surface step RhCl(PF3)2* + Al* → Rh(PF3)2* + AlCl* on the (211) face of rhodium; optB88-vdW//rev-vdW-DF2 (remark: the same calculation in rev-vdW-DF2 missed its lab check; a bond is so stretched that an adsorbate may be little more than its pieces; the barrier may be far too high, as the path may not begin at the reactant's lowest pose; the path may not begin at the reactant's pose; further bonds break past the saddle); E_TS − E_IS, with the reactants adsorbed separately as the initial state 0.70 eV